Relaxed structures from a DFT study of the reaction La-O-H* + LaCp3 → La-O-La(C5H5)2* + CpH (next cycle's ligand exchange; following O-H* + LaCp3 → O-La(C5H5)2* + CpH and then O-La(C5H5)2* + H2O → O-La(C5H5)(OH)* + CpH and then O-La(C5H5)(OH)* + H2O → O-La(OH)2* + CpH; the grafted La is bonded to two O and two OH of the surface) on α-cristobalite SiO2(101) with 4.9 single silanols per nm²

They can include metastable forms, forms that only their symmetry keeps from distorting, and reference structures, such as a clean host or a free molecule. Many lattices were held, and may come from another functional. Learned potentials proposed many of the starting structures, and made any amorphous part.

A slab (17 H, 1 La, 66 O and 32 Si atoms), relaxed in r2SCAN+rVV10 with the first 40 atoms held:
116
Lattice="12.8567 0 0 -2.0524 12.6918 0 0 0 30" pbc="T T F"
H 7.08 2.814 6
H 3.353 5.987 6
H -0.375 9.16 6
H 8.755 12.333 6
H 1.73 0.184 6.474
H 10.859 3.357 6.474
H 7.132 6.53 6.474
H 3.405 9.703 6.474
O 5.86 1.102 7.332
O 2.133 4.275 7.332
O 11.262 7.448 7.332
O 7.535 10.621 7.332
Si 6.589 2.542 7.355
Si 2.862 5.715 7.355
Si -0.866 8.888 7.355
Si 8.264 12.061 7.355
Si 2.254 0.294 7.843
O 9.266 0.518 7.774
Si 11.383 3.467 7.843
O 5.539 3.691 7.774
Si 7.656 6.64 7.843
O 1.812 6.864 7.774
Si 3.929 9.813 7.843
O 10.942 10.037 7.774
O 0 2.816 7.898
O 9.129 5.989 7.898
O 5.402 9.162 7.898
O 1.675 12.335 7.898
Si 5.232 0.017 8.345
O 2.383 1.84 8.29
Si 1.505 3.19 8.345
O 11.512 5.013 8.29
Si 10.634 6.363 8.345
O 7.785 8.186 8.29
Si 6.907 9.536 8.345
O 4.058 11.358 8.29
O 7.806 2.577 8.414
O 4.078 5.75 8.414
O 0.351 8.923 8.414
O 9.48 12.096 8.414
Si 9.11 1.723 8.846
Si 5.38 4.893 8.85
Si 10.776 11.237 8.849
O 10.409 2.68 8.864
O 6.679 5.852 8.862
Si 1.649 8.062 8.852
O 2.951 9.022 8.868
O -0.771 12.186 8.869
O 5.276 0.621 9.847
O 1.541 3.815 9.832
O 10.672 7.021 9.814
O 6.875 10.178 9.834
O 8.949 1.147 10.345
O 5.205 4.294 10.335
O 1.441 7.463 10.337
O 10.526 10.659 10.336
O 0.103 2.129 11.239
O 9.177 5.364 11.188
Si 9.985 6.766 11.244
Si 4.561 0.421 11.274
Si 0.885 3.552 11.28
O 5.432 8.553 11.306
Si 6.243 9.95 11.304
O 1.722 11.693 11.268
O 3.584 1.659 11.58
O -0.154 4.751 11.601
O 8.972 7.975 11.578
O 5.25 11.17 11.706
Si 9.432 1.409 11.868
Si 5.676 4.536 11.866
Si 1.925 7.655 11.87
Si 11.035 10.834 11.86
O -0.356 10.169 12.007
O 7.15 3.918 12.128
O 3.393 7.038 12.096
O 10.879 0.762 12.163
O 9.567 2.978 12.215
O 5.809 6.111 12.195
O 2.032 9.228 12.235
Si 8.691 4.329 12.341
Si 1.169 10.583 12.31
O -1.664 12.39 12.258
Si 12.443 1.096 12.383
O 2.017 3.568 12.431
O 11.139 6.749 12.377
Si 4.926 7.45 12.391
O 7.434 9.955 12.397
O 5.684 0.401 12.473
Si -0.398 5.882 12.735
O 8.324 0.702 12.807
Si 3.371 2.738 12.807
O 4.622 3.782 12.818
O 0.871 6.883 12.827
Si 8.738 9.068 12.752
O 10.013 10.063 12.846
Si 5.058 12.335 12.804
O -0.159 1.763 13.849
O 8.926 5.028 13.799
O 1.354 11.285 13.766
O 5.05 8.026 13.896
H 9.839 4.997 14.125
H 0.756 1.726 14.168
O 3.247 1.977 14.196
O -0.765 5.173 14.157
H 8.663 7.389 14.231
H 5.927 8.249 14.23
O 8.418 8.32 14.158
H -0.359 4.317 14.338
O 4.846 11.772 14.311
H 1.025 10.987 14.651
H 5.089 12.42 15.043
La 4.596 0.402 15.16
O 6.577 0.954 16.041
O 1.258 11.694 16.294
H 7.252 1.503 16.443
H 0.971 11.23 17.081

A slab (15 C, 32 H, 2 La, 66 O and 32 Si atoms), relaxed in r2SCAN+rVV10 with the first 40 atoms held:
147
Lattice="12.8567 0 0 -2.0524 12.6918 0 0 0 30" pbc="T T F"
H 7.08 2.814 6
H 3.353 5.987 6
H -0.375 9.16 6
H 8.755 12.333 6
H 1.73 0.184 6.474
H 10.859 3.357 6.474
H 7.132 6.53 6.474
H 3.405 9.703 6.474
O 5.86 1.102 7.332
O 2.133 4.275 7.332
O 11.262 7.448 7.332
O 7.535 10.621 7.332
Si 6.589 2.542 7.355
Si 2.862 5.715 7.355
Si -0.866 8.888 7.355
Si 8.264 12.061 7.355
Si 2.254 0.294 7.843
O 9.266 0.518 7.774
Si 11.383 3.467 7.843
O 5.539 3.691 7.774
Si 7.656 6.64 7.843
O 1.812 6.864 7.774
Si 3.929 9.813 7.843
O 10.942 10.037 7.774
O 0 2.816 7.898
O 9.129 5.989 7.898
O 5.402 9.162 7.898
O 1.675 12.335 7.898
Si 5.232 0.017 8.345
O 2.383 1.84 8.29
Si 1.505 3.19 8.345
O 11.512 5.013 8.29
Si 10.634 6.363 8.345
O 7.785 8.186 8.29
Si 6.907 9.536 8.345
O 4.058 11.358 8.29
O 7.806 2.577 8.414
O 4.078 5.75 8.414
O 0.351 8.923 8.414
O 9.48 12.096 8.414
Si 9.113 1.724 8.843
Si 5.38 4.893 8.85
Si 1.65 8.061 8.849
Si 10.776 11.233 8.845
O 10.41 2.682 8.865
O 6.68 5.852 8.861
O 2.951 9.02 8.863
O -0.78 12.192 8.867
O 5.271 0.64 9.838
O 1.498 3.813 9.835
O 10.687 7.028 9.81
O 6.868 10.198 9.831
O 8.978 1.147 10.347
O 5.213 4.3 10.338
O 1.464 7.423 10.319
O 10.528 10.612 10.314
O 9.202 5.377 11.186
Si 10.001 6.783 11.238
Si 4.532 0.449 11.261
Si 0.889 3.623 11.314
O 5.457 8.584 11.321
Si 6.26 9.984 11.314
O 1.672 11.746 11.25
O 0.104 2.199 11.377
O 3.591 1.721 11.563
O -0.138 4.828 11.646
O 8.976 7.987 11.559
Si 1.975 7.704 11.832
Si 11.092 10.792 11.818
O 5.28 11.201 11.758
Si 9.443 1.423 11.869
Si 5.701 4.553 11.862
O -0.307 10.146 11.965
O 7.175 3.928 12.116
O 3.426 7.047 12.091
O 2.122 9.279 12.084
O 10.887 0.77 12.208
O 9.594 2.991 12.212
O 5.849 6.13 12.173
O -1.652 12.369 12.161
Si 8.713 4.34 12.335
Si 1.218 10.603 12.342
Si 12.464 1.055 12.399
O 2.061 3.672 12.417
O 11.139 6.786 12.386
Si 4.956 7.463 12.388
O 7.476 9.988 12.387
O 5.657 0.426 12.457
Si 8.769 9.083 12.733
O 8.315 0.741 12.802
Si 3.387 2.793 12.796
O 4.659 3.81 12.834
Si -0.359 5.99 12.758
O 0.908 6.986 12.824
O 10.059 10.06 12.837
Si 5.02 12.402 12.808
O 8.945 5.031 13.799
O 1.382 11.123 13.823
O 5.104 8.02 13.902
O -0.057 1.516 13.952
H 8.389 11.938 14.032
H 0.896 1.713 14.071
H 9.855 5.012 14.129
O 8.446 8.333 14.143
O 3.172 2.047 14.176
O -0.707 5.362 14.222
H 8.706 7.405 14.213
H 5.998 8.16 14.236
O 4.744 11.961 14.363
H -0.005 4.999 14.771
H 5.521 11.863 14.931
H -0.328 11.587 14.972
H 9.588 1.563 15.114
C 8.232 12.128 15.084
La 4.083 0.159 15.155
H 1.416 3.295 15.597
O -0.339 12.321 15.608
C 9.837 0.658 15.654
H 8.761 10.18 16.007
C 8.435 11.204 16.131
H 11.648 3.683 16.223
La 12.572 0.457 16.44
C 0.909 3.013 16.513
C -0.456 3.211 16.843
C 9.748 0.476 17.051
O 4.711 0.145 17.233
H -0.699 8.456 17.21
H 0.879 10.642 17.174
C 8.11 11.851 17.348
H 2.567 2.038 17.639
C 1.527 2.341 17.587
C -0.825 9.403 17.718
H 9.411 1.215 17.765
C 0.295 10.332 18.047
H 5.116 0.07 18.098
C 12.185 2.674 18.132
H 9.894 9.475 18.098
C 10.874 9.928 18.17
H 8.117 11.398 18.332
C 0.548 2.125 18.585
H 11.251 2.688 18.677
H 1.023 9.862 18.726
C -0.379 11.483 18.711
C -1.707 11.223 18.794
H 0.145 12.355 19.078
H 10.408 11.846 19.287
H 0.712 1.659 19.549

A slab (15 C, 32 H, 2 La, 66 O and 32 Si atoms), relaxed in r2SCAN+rVV10 with the first 40 atoms held:
147
Lattice="12.8567 0 0 -2.0524 12.6918 0 0 0 30" pbc="T T F"
H 7.08 2.814 6
H 3.353 5.987 6
H -0.375 9.16 6
H 8.755 12.333 6
H 1.73 0.184 6.474
H 10.859 3.357 6.474
H 7.132 6.53 6.474
H 3.405 9.703 6.474
O 5.86 1.102 7.332
O 2.133 4.275 7.332
O 11.262 7.448 7.332
O 7.535 10.621 7.332
Si 6.589 2.542 7.355
Si 2.862 5.715 7.355
Si -0.866 8.888 7.355
Si 8.264 12.061 7.355
Si 2.254 0.294 7.843
O 9.266 0.518 7.774
Si 11.383 3.467 7.843
O 5.539 3.691 7.774
Si 7.656 6.64 7.843
O 1.812 6.864 7.774
Si 3.929 9.813 7.843
O 10.942 10.037 7.774
O 0 2.816 7.898
O 9.129 5.989 7.898
O 5.402 9.162 7.898
O 1.675 12.335 7.898
Si 5.232 0.017 8.345
O 2.383 1.84 8.29
Si 1.505 3.19 8.345
O 11.512 5.013 8.29
Si 10.634 6.363 8.345
O 7.785 8.186 8.29
Si 6.907 9.536 8.345
O 4.058 11.358 8.29
O 7.806 2.577 8.414
O 4.078 5.75 8.414
O 0.351 8.923 8.414
O 9.48 12.096 8.414
Si 9.109 1.725 8.836
Si 5.381 4.894 8.848
O 10.41 2.677 8.866
O 6.679 5.854 8.862
Si 1.649 8.063 8.857
O 2.953 9.019 8.865
Si 10.774 11.238 8.851
O -0.773 12.186 8.868
O 5.293 0.614 9.848
O 10.684 7.018 9.815
O 6.882 10.182 9.836
O 1.539 3.774 9.853
O 8.908 1.145 10.324
O 5.219 4.295 10.333
O 1.455 7.471 10.346
O 10.509 10.674 10.343
Si 4.535 0.378 11.248
O 9.219 5.326 11.178
Si 10.015 6.735 11.246
O 1.688 11.667 11.205
O 0.085 2.12 11.301
Si 0.911 3.52 11.32
O 5.449 8.532 11.278
Si 6.261 9.925 11.304
O 3.594 1.642 11.556
O -0.102 4.741 11.642
O 8.983 7.928 11.588
Si 9.416 1.383 11.836
O 5.272 11.133 11.751
Si 5.698 4.53 11.862
Si 1.934 7.688 11.883
Si 11.042 10.815 11.862
O -0.355 10.16 11.982
O 10.848 0.687 12.069
O 7.175 3.914 12.123
O 3.402 7.06 12.116
O 9.585 2.941 12.219
O 5.82 6.103 12.201
O 2.041 9.254 12.242
Si 8.721 4.302 12.337
Si 1.161 10.612 12.35
O -1.703 12.359 12.337
Si 12.391 1.069 12.405
O 11.162 6.724 12.382
Si 4.942 7.447 12.383
O 7.452 9.911 12.4
O 5.639 0.327 12.475
O 2.05 3.511 12.468
O 8.282 0.708 12.769
Si 3.422 2.698 12.804
O 4.648 3.77 12.807
Si -0.362 5.883 12.76
O 0.888 6.903 12.841
Si 8.756 9.025 12.752
Si 5.033 12.336 12.791
O 10.027 10.024 12.857
O 8.964 5.005 13.793
O 1.287 11.284 13.788
O 12.563 1.74 13.87
O 5.127 8.053 13.877
H 9.881 4.982 14.112
O 3.424 1.905 14.184
O -0.737 5.19 14.188
H 8.693 7.352 14.237
H 6.033 8.136 14.2
O 8.434 8.281 14.167
H 8.483 11.78 14.173
H -0.284 4.368 14.414
O 4.765 11.894 14.356
H 0.11 1.164 14.551
H 5.55 11.669 14.904
La 4.36 0.086 15.028
H 10.116 1.594 15.029
H -1.314 11.72 14.959
C 7.954 12.062 15.075
C 9.775 0.692 15.522
O -1.408 12.448 15.589
H 7.366 10.092 15.94
C 7.333 11.173 15.986
H -0.502 12.488 16.066
H 9.72 9.019 16.516
C 9.021 0.626 16.711
H 0.843 2.371 16.7
O 0.923 12.452 16.751
H 11.119 3.052 17.029
C 6.737 11.954 17.011
H -0.703 9.985 17.099
H 8.691 1.473 17.299
C 9.999 9.531 17.429
La 9.592 12.34 17.425
C 0.218 2.123 17.55
H 0.735 12.048 17.602
C 11.722 2.482 17.724
C -1.578 10.048 17.736
H 6.2 11.57 17.87
C 9.155 9.788 18.532
H 8.114 9.502 18.617
C 0.629 1.395 18.69
H 1.624 1.008 18.865
C 11.294 1.974 18.973
C -1.633 10.631 19.019
H 10.311 2.101 19.41
C 9.906 10.476 19.511
H -0.816 11.103 19.549
C 12.388 1.309 19.573
H 12.387 0.828 20.543
H 9.548 10.797 20.482

A slab (15 C, 32 H, 2 La, 66 O and 32 Si atoms), relaxed in r2SCAN+rVV10 with the first 40 atoms held:
147
Lattice="12.8567 0 0 -2.0524 12.6918 0 0 0 30" pbc="T T F"
H 7.08 2.814 6
H 3.353 5.987 6
H -0.375 9.16 6
H 8.755 12.333 6
H 1.73 0.184 6.474
H 10.859 3.357 6.474
H 7.132 6.53 6.474
H 3.405 9.703 6.474
O 5.86 1.102 7.332
O 2.133 4.275 7.332
O 11.262 7.448 7.332
O 7.535 10.621 7.332
Si 6.589 2.542 7.355
Si 2.862 5.715 7.355
Si -0.866 8.888 7.355
Si 8.264 12.061 7.355
Si 2.254 0.294 7.843
O 9.266 0.518 7.774
Si 11.383 3.467 7.843
O 5.539 3.691 7.774
Si 7.656 6.64 7.843
O 1.812 6.864 7.774
Si 3.929 9.813 7.843
O 10.942 10.037 7.774
O 0 2.816 7.898
O 9.129 5.989 7.898
O 5.402 9.162 7.898
O 1.675 12.335 7.898
Si 5.232 0.017 8.345
O 2.383 1.84 8.29
Si 1.505 3.19 8.345
O 11.512 5.013 8.29
Si 10.634 6.363 8.345
O 7.785 8.186 8.29
Si 6.907 9.536 8.345
O 4.058 11.358 8.29
O 7.806 2.577 8.414
O 4.078 5.75 8.414
O 0.351 8.923 8.414
O 9.48 12.096 8.414
Si 9.108 1.725 8.836
Si 5.381 4.894 8.848
O 10.41 2.677 8.866
O 6.679 5.854 8.862
Si 1.649 8.062 8.857
O 2.953 9.019 8.865
Si 10.774 11.238 8.851
O -0.773 12.186 8.868
O 5.293 0.615 9.847
O 10.684 7.019 9.815
O 6.882 10.182 9.836
O 1.539 3.773 9.853
O 8.906 1.144 10.323
O 5.22 4.294 10.333
O 1.455 7.469 10.346
O 10.509 10.677 10.344
Si 4.534 0.38 11.247
O 9.22 5.327 11.179
Si 10.015 6.736 11.246
O 1.688 11.668 11.204
O 0.083 2.122 11.303
Si 0.91 3.521 11.321
O 5.449 8.533 11.279
Si 6.261 9.927 11.304
O 3.592 1.644 11.554
O -0.102 4.743 11.641
O 8.984 7.93 11.589
Si 9.414 1.382 11.835
O 5.271 11.134 11.751
Si 5.698 4.53 11.862
Si 1.934 7.688 11.882
Si 11.042 10.817 11.863
O -0.355 10.162 11.981
O 10.847 0.685 12.066
O 7.175 3.915 12.124
O 3.403 7.06 12.116
O 9.585 2.94 12.217
O 5.821 6.103 12.2
O 2.041 9.255 12.237
Si 8.723 4.302 12.337
Si 1.163 10.613 12.348
O -1.703 12.361 12.34
Si 12.389 1.069 12.406
O 11.162 6.727 12.382
Si 4.942 7.447 12.383
O 7.452 9.913 12.4
O 5.638 0.33 12.473
O 2.049 3.513 12.468
O 8.281 0.707 12.77
Si 3.421 2.699 12.803
O 4.648 3.77 12.807
Si -0.362 5.884 12.759
O 0.888 6.904 12.841
Si 8.756 9.027 12.752
Si 5.031 12.337 12.791
O 10.027 10.027 12.858
O 8.967 5.002 13.794
O 1.29 11.282 13.786
O 12.555 1.741 13.872
O 5.126 8.052 13.877
H 9.885 4.981 14.111
O 3.423 1.905 14.182
O -0.738 5.189 14.186
H 8.695 7.355 14.237
H 6.032 8.137 14.2
O 8.436 8.284 14.168
H 8.479 11.816 14.176
H -0.288 4.365 14.409
O 4.757 11.894 14.354
H 0.089 1.164 14.559
H 5.539 11.663 14.903
La 4.352 0.085 15.03
H -1.361 11.722 14.992
H 10.068 1.611 15.063
C 7.94 12.078 15.078
C 9.737 0.698 15.54
O -1.443 12.455 15.617
H 7.374 10.088 15.909
C 7.324 11.167 15.971
H -0.53 12.493 16.083
H 9.673 9.012 16.57
C 8.975 0.604 16.723
H 0.65 2.46 16.657
O 0.901 12.448 16.747
C 6.708 11.924 17.002
H 10.928 3.044 17.142
H -0.754 9.989 17.141
H 8.63 1.436 17.323
La 9.549 12.347 17.447
C 0.082 2.177 17.535
C 9.95 9.535 17.478
H 0.725 12.037 17.597
C 11.589 2.486 17.793
C -1.627 10.056 17.779
H 6.171 11.519 17.851
C 0.584 1.446 18.639
C 9.104 9.802 18.577
H 1.6 1.092 18.749
H 8.065 9.513 18.665
C 11.249 1.941 19.054
C -1.685 10.653 19.056
H 10.288 2.025 19.546
C 9.855 10.502 19.549
C 12.399 1.309 19.58
H -0.867 11.133 19.579
H 12.47 0.815 20.54
H 9.497 10.832 20.516

A slab (15 C, 32 H, 2 La, 66 O and 32 Si atoms), relaxed in r2SCAN+rVV10 with the first 40 atoms held:
147
Lattice="12.8567 0 0 -2.0524 12.6918 0 0 0 30" pbc="T T F"
H 7.08 2.814 6
H 3.353 5.987 6
H -0.375 9.16 6
H 8.755 12.333 6
H 1.73 0.184 6.474
H 10.859 3.357 6.474
H 7.132 6.53 6.474
H 3.405 9.703 6.474
O 5.86 1.102 7.332
O 2.133 4.275 7.332
O 11.262 7.448 7.332
O 7.535 10.621 7.332
Si 6.589 2.542 7.355
Si 2.862 5.715 7.355
Si -0.866 8.888 7.355
Si 8.264 12.061 7.355
Si 2.254 0.294 7.843
O 9.266 0.518 7.774
Si 11.383 3.467 7.843
O 5.539 3.691 7.774
Si 7.656 6.64 7.843
O 1.812 6.864 7.774
Si 3.929 9.813 7.843
O 10.942 10.037 7.774
O 0 2.816 7.898
O 9.129 5.989 7.898
O 5.402 9.162 7.898
O 1.675 12.335 7.898
Si 5.232 0.017 8.345
O 2.383 1.84 8.29
Si 1.505 3.19 8.345
O 11.512 5.013 8.29
Si 10.634 6.363 8.345
O 7.785 8.186 8.29
Si 6.907 9.536 8.345
O 4.058 11.358 8.29
O 7.806 2.577 8.414
O 4.078 5.75 8.414
O 0.351 8.923 8.414
O 9.48 12.096 8.414
Si 9.103 1.719 8.846
Si 5.38 4.893 8.846
Si 1.649 8.064 8.844
Si 10.778 11.24 8.844
O 10.409 2.67 8.868
O 6.681 5.851 8.865
O 2.954 9.018 8.867
O -0.773 12.191 8.868
O 5.3 0.653 9.825
O 10.656 6.988 9.834
O 6.914 10.176 9.841
O 1.547 3.791 9.852
O 8.893 1.117 10.332
O 5.2 4.295 10.328
O 1.435 7.439 10.313
O 10.541 10.669 10.333
O 5.622 8.409 11.241
O 1.891 11.569 11.179
Si 4.639 0.333 11.256
O 0.174 2.057 11.251
Si 0.976 3.47 11.328
O 9.367 5.238 11.299
Si 10.098 6.682 11.316
Si 6.364 9.84 11.325
O 3.608 1.502 11.644
Si 9.465 1.262 11.836
Si 5.759 4.434 11.84
O -0.089 4.611 11.759
Si 2.043 7.595 11.802
O 9.06 7.837 11.751
O -0.223 10.129 11.844
Si -1.689 10.785 11.817
O 5.308 10.973 11.826
O 3.521 6.959 11.889
O 10.929 0.588 11.957
O 7.237 3.788 11.971
O 2.156 9.146 12.221
Si 12.454 0.988 12.314
O 9.63 2.808 12.27
O 5.907 5.986 12.272
Si 5.032 7.34 12.31
Si 1.293 10.518 12.281
O -1.577 12.329 12.306
O 5.803 0.358 12.4
Si 8.755 4.173 12.359
O 11.322 6.709 12.373
O 7.565 9.85 12.407
O 2.128 3.439 12.457
O 8.435 0.491 12.825
Si 3.486 2.615 12.845
O 4.738 3.651 12.797
Si -0.239 5.837 12.802
O 1.075 6.774 12.804
Si 8.894 9.031 12.834
O 10.19 9.998 12.831
Si 5.083 12.228 12.811
O 1.376 11.149 13.736
O 12.597 1.583 13.838
O 5.066 8.022 13.782
O 8.795 4.767 13.868
H 12.414 2.517 13.997
H 9.656 4.988 14.237
O 3.463 1.907 14.267
O -0.508 5.182 14.27
O 8.665 8.486 14.342
H 5.712 7.724 14.428
O 4.672 11.809 14.353
H 1.093 8.106 14.827
H 5.062 11.029 14.769
H 0.971 0.808 14.88
H 9.445 8.413 14.905
H -0.418 5.793 15.023
H -0.701 10.045 15.038
H 3.282 9.699 15.066
La 2.001 12.647 15.177
O 1.498 0.249 15.49
C 0.335 8.175 15.593
H -1.059 12.127 15.597
C -0.607 9.212 15.726
H 3.224 7.282 16.148
C 3.522 9.482 16.101
C 0.12 7.253 16.652
C 3.488 8.191 16.672
H 0.708 6.364 16.856
C -1.404 8.945 16.868
H 4.122 11.451 17.018
C 3.948 10.383 17.111
H 10.641 9.557 17.243
O 1.245 11.838 17.235
C -0.958 7.732 17.434
H 0.503 12.316 17.622
C 3.868 8.297 18.027
La 1.299 9.511 17.956
H 11.493 7.255 18.316
C 4.152 9.654 18.3
H 3.955 7.478 18.731
H 4.48 10.063 19.246
H -1.476 9.356 20.025
H -0.352 11.79 20.014
C -0.435 9.576 20.219
C 0.16 10.853 20.202
C 0.568 8.632 20.539
C 1.531 10.705 20.519
H 0.426 7.564 20.65
H 2.257 11.505 20.591
C 1.779 9.334 20.737
H 2.729 8.896 21.012

A slab (15 C, 32 H, 2 La, 66 O and 32 Si atoms), relaxed in r2SCAN+rVV10 with the first 40 atoms held:
147
Lattice="12.8567 0 0 -2.0524 12.6918 0 0 0 30" pbc="T T F"
H 7.08 2.814 6
H 3.353 5.987 6
H -0.375 9.16 6
H 8.755 12.333 6
H 1.73 0.184 6.474
H 10.859 3.357 6.474
H 7.132 6.53 6.474
H 3.405 9.703 6.474
O 5.86 1.102 7.332
O 2.133 4.275 7.332
O 11.262 7.448 7.332
O 7.535 10.621 7.332
Si 6.589 2.542 7.355
Si 2.862 5.715 7.355
Si -0.866 8.888 7.355
Si 8.264 12.061 7.355
Si 2.254 0.294 7.843
O 9.266 0.518 7.774
Si 11.383 3.467 7.843
O 5.539 3.691 7.774
Si 7.656 6.64 7.843
O 1.812 6.864 7.774
Si 3.929 9.813 7.843
O 10.942 10.037 7.774
O 0 2.816 7.898
O 9.129 5.989 7.898
O 5.402 9.162 7.898
O 1.675 12.335 7.898
Si 5.232 0.017 8.345
O 2.383 1.84 8.29
Si 1.505 3.19 8.345
O 11.512 5.013 8.29
Si 10.634 6.363 8.345
O 7.785 8.186 8.29
Si 6.907 9.536 8.345
O 4.058 11.358 8.29
O 7.806 2.577 8.414
O 4.078 5.75 8.414
O 0.351 8.923 8.414
O 9.48 12.096 8.414
Si 9.109 1.718 8.844
Si 10.779 11.238 8.848
O 10.406 2.678 8.865
Si 5.381 4.892 8.851
O 6.677 5.854 8.863
Si 1.647 8.065 8.853
O 2.953 9.018 8.867
O -0.772 12.19 8.865
O 5.291 0.633 9.839
O 1.539 3.832 9.824
O 10.627 7.02 9.82
O 6.896 10.168 9.837
O 8.941 1.096 10.326
O 5.227 4.291 10.341
O 1.417 7.497 10.346
O 10.562 10.657 10.336
O 0.053 2.177 11.211
O 9.124 5.417 11.246
Si 4.563 0.443 11.261
Si 0.859 3.584 11.263
Si 9.958 6.809 11.272
O 5.407 8.577 11.308
Si 6.261 9.948 11.302
O 1.758 11.702 11.266
O 3.576 1.678 11.535
O -0.159 4.798 11.579
O 8.972 8.033 11.631
O 5.26 11.183 11.662
Si 9.432 1.39 11.84
Si 5.656 4.536 11.883
Si 1.908 7.681 11.878
Si 11.074 10.879 11.855
O -0.32 10.224 12.042
O 9.544 2.97 12.103
O 3.373 7.036 12.058
O 10.878 0.758 12.157
O 7.125 3.926 12.212
O 5.766 6.114 12.21
O -1.631 12.449 12.2
O 2.045 9.245 12.277
Si 12.44 1.126 12.358
O 1.991 3.577 12.415
Si 8.691 4.318 12.356
O 11.138 6.778 12.374
Si 4.898 7.467 12.376
O 7.42 9.964 12.423
Si 1.21 10.625 12.356
O 5.708 0.47 12.451
Si -0.408 5.907 12.734
Si 5.049 12.352 12.742
O 8.329 0.694 12.81
Si 3.333 2.729 12.778
O 4.586 3.775 12.817
O 0.865 6.903 12.841
Si 8.77 9.141 12.808
O 10.027 10.155 12.842
O -0.157 1.791 13.823
O 5.103 8.14 13.841
O 1.432 11.365 13.778
O 8.969 4.868 13.853
H 0.758 1.741 14.14
O 3.177 1.923 14.138
H 9.893 5.014 14.107
O -0.779 5.175 14.142
H -0.399 4.305 14.315
O 8.665 8.494 14.28
O 4.747 11.779 14.255
H 6.749 5.417 14.454
H 7.896 7.966 14.524
H 4.943 10.856 14.459
H 6.758 2.658 14.559
H 5.125 7.514 14.591
H 1.444 10.999 14.725
La 4.711 0.581 15.16
H 4.166 5.187 15.22
O 6.302 2.27 15.317
C 6.328 5.735 15.394
C 4.97 5.624 15.801
H 9.207 1.965 16.154
O 1.919 11.401 16.197
H 9.632 4.595 16.47
C 7.057 6.319 16.452
H 8.119 6.525 16.453
H 3.115 1.967 16.806
H 1.657 10.883 16.96
C 9.036 2.533 17.06
C 4.877 6.134 17.115
C 9.254 3.917 17.223
La 6.431 3.652 17.318
C 6.163 6.55 17.521
C 3.819 2.147 17.616
H 3.976 6.201 17.709
H 5.012 0.246 17.875
C 4.804 1.273 18.163
C 8.539 2.021 18.278
H 3.074 4.117 18.295
C 3.75 3.287 18.436
H 8.279 0.988 18.475
C 8.899 4.263 18.548
H 6.414 7.002 18.473
H 8.969 5.25 18.988
C 8.459 3.091 19.2
C 5.326 1.886 19.318
C 4.683 3.131 19.485
H 6.079 1.463 19.967
H 8.134 3.023 20.231
H 4.852 3.831 20.294
